{"formula": "Fe3Pt", "case": "(111) film, about 9 Å thick, with Os for the outermost Fe", "xc": "DFT (PBE)", "density of states N(E) averaged over approximately EF ± 0.2 eV [states/eV per atom]": 1.079, "spin polarization ratio near the Fermi energy [%]": 7.44, "largest single-site spin moment (m_max) [Bohr magnetons]": 2.490}
{"formula": "monoclinic MoReS4", "sg": "Pm", "xc": "r2SCAN+D3(BJ)", "cell length a [Å]": 5.522, "lattice parameter b [Å]": 3.149, "unit cell dimension c [Å]": 6.383, "density [g cm⁻³]": 6.408, "average nearest-neighbor distance [Å]": 2.381, "interaxial angle β in the conventional cell [degrees]": 106.7}
{"formula": "orthorhombic Sn5PbS4Se2", "sg": "Amm2", "xc": "DFT (PBEsol)", "E_f [eV per atom]": -0.5}
{"formula": "triclinic CsRbSn4Cl5Br5", "sg": "P1", "xc": "DFT (PBE)", "density [g cm⁻³]": 3.789, "average nearest-neighbor distance [Å]": 2.825, "cell length a [Å]": 8.461, "lattice parameter b [Å]": 8.490, "unit cell dimension c [Å]": 9.781, "mean bond length at the Cs site for 10-fold coordination [Å]": 3.772}
{"formula": "rhombohedral ZnSiO3", "sg": "R32", "case": "Ga substituting for Si, 1-in-8 replacement", "xc": "vdW-DF-C09", "computed largest energy gap near the Fermi level [eV]": 3.277, "computed HOMO-LUMO gap [eV]": 0.000}
{"formula": "rhombohedral LiGaS2 (11-20)", "sg": "R3m", "case": "film thickness 7.2 Å", "xc": "DFT (PBE)", "average nearest-neighbor distance [Å]": 2.353, "z_max − z_min of the slab's atomic positions [Å]": 6.997, "closest atom–atom distance [Å]": 2.305}
{"formula": "monoclinic AgAl5 (100)", "sg": "C2/m", "case": "film thickness 7.0 Å", "xc": "WC", "density of states N(E) averaged over approximately EF ± 0.2 eV [states/eV per atom]": 0.489}
{"formula": "orthorhombic Ge5Si (010)", "sg": "Imm2", "case": "18.2-Å-thick slab passivated with hydrogen", "xc": "MACE-MPA-0 (machine-learned potential)", "E_surf with the bulk solid and H2 molecules as reference states [J m-2]": 0.310}